Calculations on Si on Ga's site next to interstitial H in zinc-blende GaP in F-43m (charge +1, spin 1/2, about C3v symmetry, nucleus: P with 1 H at 1.62 Å and 3 Ga at 2.34 Å, with the most spin) with r2SCAN on HSE06 geometries (remark: this charge is never the stable one; the isotropic part lacks core polarization) yield an isotropic ³¹P hyperfine coupling constant of 355 MHz and a ³¹P anisotropic hyperfine coupling constant b (A∥ = a + 2b) of 155 MHz.